First-principles data

formula, space group, case, method, remark, result
Co6AgIr, P-6m2, superlattice with a 1 + 1 repeat, DFT-r2SCAN, doubtful: it includes the strain energy of another functional's geometry, formation energy from the elements 0.13 eV/atom
Bi2Te3, -, "sheet, two layers, parallel, Te over Te", DFT (LDA), -, bilayer binding energy 0.110 J/m²
bismuth sulphide, -, "sheet, parallel bilayer, S-on-S stacking", HSE06@PBE, -, calculated band gap 1.56 eV
gallium monosulfide, -, "sheet, bilayer, 180° twist, S on top of Ga", r2SCAN+D3(BJ), -, E_vac − E_VBM 6.16 eV